Calculated properties

Ga2Al4As3Bi3 (P3m1, No. 156) by vdW-DF-C09 (remark: doubtful: it includes the strain energy of another functional's geometry) -> ΔEf -0.09 eV/atom